Calculated properties

Cleavage fracture along a (100) sheet of H_i defects in TiN (titanium nitride) (space group Fm-3m) (H sheet, 2.79 per nm² or 1 per 4 primitive cells of the plane, charge-balanced cell, separation between atomic planes 2.12 Å apart, outermost atoms Ti and N on either side) was studied in PBEsol on rescaled r2SCAN geometries (remark: not checked against measurements), where its segregation energy per H atom from the bulk to the relaxed fracture surface (negative for an embrittler) equals -1.84 eV, its relative change in relaxed work of separation with respect to the pure crystal equals -28.0 % and its relaxed work of separation W$_{sep}$ (both surfaces combined) equals 2.14 J/m2. Cleavage fracture along a (01-12) sheet of H_i defects in Al$_2$O$_3$ (alumina) (space group R-3c) (corundum-type structure, 2.05 H per nm² or 1 per 2 primitive cells of the plane, neutral cell, cut between atomic planes 1.35 Å apart, with O outermost on both sides) was studied in HSE06 on r2SCAN geometries (remark: not checked against measurements; may depend on the slab's thickness), where its segregation energy per H atom from the bulk to the relaxed fracture surface (negative for an embrittler) equals -2.19 eV, its relative change in relaxed work of separation with respect to the pure crystal equals -19.8 % and its relaxed work of separation W$_{sep}$ (both surfaces combined) equals 2.92 J/m2. Within DFT-r2SCAN, cleavage fracture along a (111) sheet of H_i defects in Ir (iridium) (space group Fm-3m) (Γ_H = 7.82 nm⁻² (1 per 2 primitive 2D cells), cell charge q = 0, cleaved between atomic planes spaced by 2.22 Å) is found to have a segregation energy per H atom from the bulk to the relaxed fracture surface (negative for an embrittler) of -1.61 eV and a relative change in relaxed work of separation with respect to the pure crystal of -40.0 %. Cleavage fracture along a (111) sheet of H_i defects in Rh (rhodium) (space group Fm-3m) (Γ_H = 8.0 nm⁻² (1 per 2 primitive 2D cells), cell charge q = 0, cleaved between atomic planes spaced by 2.19 Å) was studied in r2SCAN+rVV10 on r2SCAN geometries, where its segregation energy per H atom from the bulk to the relaxed fracture surface (negative for an embrittler) equals -0.82 eV and its relative change in relaxed work of separation with respect to the pure crystal equals -19.9 %.